DFT (r2SCAN) gives In5GaP4As2 [P3m1] (in the unit cell of In5GaP4Sb2) (remark: doubtful: the gap is so narrow that the bands may be crossed or inverted) a computed lowest direct band-gap energy E_dir of 0.062 eV.
rev-vdW-DF2 gives Pb3SnS2Se2 [Cmmm] a mean atomic volume of 28.6 Å3/atom.
DFT (PBEsol) gives B2 CoAl [Pm-3m] (remark: without LO-TO splitting) a highest phonon wavenumber at q = 0 (without LO–TO splitting) of 340 cm-1.
PET-OMAD-S (machine-learned potential) predicts that Y3PdHg2 [P-3m1] has a lowest optical-branch frequency at the BZ center (negative for an imaginary mode) of 42.26 cm-1.
DFT-LDA predicts that ordered ZnSnS0.5SeTe0.5 [Pmm2] has an electronic density of states near the Fermi level (within about 0.2 eV) of 0.261 states/eV per atom.
PET-OMat-S (machine-learned potential) gives Ti4TaCo3 [P4/mmm] (+0.8% strain applied along the [110] axis) a lowest optical-branch frequency at the BZ center (negative for an imaginary mode) of 64.72 cm-1.
DFT (PBEsol) predicts that Sc5In3N8 [Pmmm] (remark: without LO-TO splitting) has a highest phonon wavenumber at q = 0 (without LO–TO splitting) of 610 cm-1.
SevenNet-l3i5+D3(BJ) (machine-learned potential) predicts that CsRbSb2F8 [C2] (remark: doubtful: it relaxed to a cell whose proportions differ from the given one's by over 8%) has a formation enthalpy of -2.64 eV atom⁻¹.